Computed values

Ti2Ag3 in I4/mmm by revTPSS => calculated band gap Eg 0.00 eV
TeSeO4 in P-1 by PBEsol+D3(BJ) (remark: doubtful) => reciprocal of the direction-averaged inverse hole effective mass 2.046 m_e
Zr2CdAl in P4/mmm by LDA => average volume per atom 18.9 A^3/atom
FeCo4Ga5 in P4/mmm by LDA => magnetic moment per atom 0.16 μ_B/atom
GaB4As3P2 in No. 160 by vdW-DF2 => mean density of states in a window of roughly ±0.2 eV centred on EF 0.090 states/eV per atom
Na2TlNbO4 in I-42m, +1% biaxial strain in the (110) plane by DD-RSH-CAM => calculated band gap Eg 5.67 eV
Ag2O in No. 166 by r²SCAN+D3(BJ) => E_form -0.05 eV per atom [observed: Ag2O (phase not stated): formation enthalpy = -31 kJ/mol (from decomposition to the elements)]
NaCa2GaO4 in I-42m by MACE-MPA-0 (machine-learned potential) (remark: doubtful: it relaxed to a cell whose proportions differ from the given one's by over 8%) => frequency of the lowest Γ-point optical mode (negative values denote imaginary frequencies) 152.7 cm-1
Ca2HfS4 in Pbam by LDA => calculated band gap Eg 1.21 eV
PdNiCuSn in Pmmm by r²SCAN-L => average volume per atom 14.5 A^3/atom
Mo2Ta2WC5 in No. 160 by r2SCAN => mean density of states in a window of roughly ±0.2 eV centred on EF 0.448 states/eV per atom
Ni7PtCoFe3 in No. 47, (001) in-plane biaxial strain of +0.5% by PBEsol => average volume per atom 11.1 A^3/atom
La3LuTe2SeS in Pm by PBEsol => average volume per atom 27.6 A^3/atom
Sn2BiNaO6 in No. 12 by r2SCAN => reciprocal of the direction-averaged inverse hole effective mass 2.811 m_e
GaS in No. 166 by mBEEF => reciprocal of the direction-averaged inverse hole effective mass 0.578 m_e
MnCrVGe in No. 216, under uniaxial strain of -1.2% in the [110] direction by PET-OMat-S (machine-learned potential) => strain energy 1.448 meV/atom, uniaxial stress σ (positive in tension) -3.046 GPa
MoV2S2Se4 in No. 156 by rVV10 => reflectance at 589 nm 42.62 %, index of refraction at 589 nm 4.271, imaginary part of the refractive index at 589 nm 1.410, index of refraction at 193 nm 1.121, imaginary part of the refractive index at 193 nm 1.654
In2B2P3As in No. 156 by PET-MAD-S 1.6 (machine-learned potential) (remark: without LO-TO splitting) => highest-frequency Γ mode without LO–TO splitting 829 cm-1
CoHf15 in No. 65 by HSE06 => mean density of states in a window of roughly ±0.4 eV centred on EF 1.038 states/eV per atom
AgCu3Al6 in P3m1 by r2SCAN => average volume per atom 15.3 A^3/atom
Hg3Cd3S2Se4 in No. 156 by SevenNet-0 (machine-learned potential) => average volume per atom 29.1 A^3/atom
AlMnLa3S7 in No. 173, ↑↓↑↓ spin stacking of (0001) planes by PBEsol+SOC (remark: doubtful: it includes the strain energy of another functional's geometry) => total energy relative to the ferromagnetically initialized calculation -187.1 meV per Mn atom
CoTa7 in No. 200, (001) in-plane biaxial strain of +0.75% by PBEsol => mean density of states in a window of roughly ±0.2 eV centred on EF 1.003 states/eV per atom, strain energy 2.062 meV/atom, average in-plane stress (σxx + σyy)/2 (tensile > 0) 2.699 GPa
NbTaIn2O8 in No. 3 by GW (G₀W₀@PBE) => calculated band gap Eg 4.93 eV